crystal  system  theory  ⁴³Ca quadrupolar coupling constant CQ [MHz]  integrated spin magnetization in the atom's Voronoi volume [electrons]
alpha-GaN  Ca incorporated on the Ga sublattice complexed with Mn incorporated on the Ga sublattice (CaGa–MnGa), charge +1, spin 1, about Cs symmetry, nucleus: Ca with 4 N at 2.21 to 2.29 Å, part of the defect, 3.18 Å from the atom with the most spin  r2SCAN on HSE06 geometries  -2.04  0.005